GGA-PBEsol predicts that PtRuTiHfSb2 [Cc, monoclinic] (remark: doubtful) has a static dielectric constant of 26.5.
PET-OMAD-S (machine-learned potential) predicts that wurtzite BP [P63mc] (+0.75% biaxial strain in the (11-20) plane) has a lowest optical phonon at the zone centre (negative if imaginary) of 192.2 cm⁻¹.
MACE-MPA-0 (machine-learned potential) gives Ba2SnSbO6 [Fm-3m] a volume of 15.2 Å³ per atom.
DFT-LDA gives PbV5 [Cmmm, orthorhombic] (remark: doubtful: it includes the strain energy of another functional's geometry) a formation energy of 0.15 eV per atom.